First-principles data

r2SCAN molecular dynamics gives the recoil ejection of CH3 from the surface of amorphous SiO2 with 2.1 OSiMe3 and 2.1 OH per nm² (kick along the outward normal to the group CH3 as a whole, which has 1 C-Si bond to the surface and whose C lies 0.92 Å below the highest atom, 1.45 nm² cell at 0 K, one trajectory after a recoil of 4.962 eV) (remark: a learned potential made the glass) a strongest force attracting the CH3 species back towards the surface of 3.06 eV/Å, a vertical displacement of CH3 at maximum force of 0.670 Å, a polar emission angle of CH3 on clearing the surface of 51 deg, an in-plane translational energy of CH3 on leaving the surface of 0.28 eV, a rotation-vibration kinetic energy of the CH3 fragment as it breaks free of the surface of 0.01 eV and an E_kin of the slab at the instant the ejected CH3 clears the surface of 0.46 eV.